{"compound": "rhombohedral cobalt nickel germanide CoNiGe4", "space_group": "No. 166", "method": "GGA-PBEsol", "density [g/cm³]": 7.637, "mean distance to the nearest neighbour [Å]": 2.417, "lattice constant a [Å]": 3.972, "lattice constant c [Å]": 19.48, "mean distance from Ge to its 4 nearest neighbours [Å]": 2.434}
{"compound": "In4AsPSb2", "space_group": "P-42m", "system": "1 + 1 superlattice", "method": "GGA-PBEsol", "density [g/cm³]": 5.488, "mean distance to the nearest neighbour [Å]": 2.655, "lattice constant a [Å]": 6.247, "lattice constant c [Å]": 6.271, "mean distance from As to its 4 nearest neighbours [Å]": 2.668, "mean distance from P to its 4 nearest neighbours [Å]": 2.600}